Q: What does r2SCAN meta-GGA give for the (011) MnCrZr surface (Pm, no. 6)?
A: The specific surface energy is 2.04 J/m2.

Task: estimate the r²SCAN+U result for the (11-20) MoLa3O6 surface (R-3, no. 148) (remark: may be polar).
Answer: specific surface energy 1.14 J/m2

Task: estimate the r2SCAN meta-GGA result for the (20-21) Pt2LaB surface (P6_222, no. 180).
Answer: specific surface energy 1.38 J/m2

Q: What does r2SCAN meta-GGA give for the (110) Ga7Sr6O16 surface (I-43d, no. 220)?
A: The specific surface energy is 0.89 J/m2.